Computed values

Compound & Space group & Functional & Result \\
\hline
tetragonal TiSrSb & No. 139 & revTPSS & DOS near E$_F$ (about ±0.2 eV) 1.070 states/eV per atom \\
monoclinic Li$_2$CsCl$_2$I & No. 11 & DFT (PBEsol) & wavenumber of the lowest-lying optical phonon at the Brillouin zone centre (negative if imaginary) 25.58 cm⁻¹; ⟨ε$_∞$⟩ 2.772; polarization-averaged long-wavelength refractive index 1.665 \\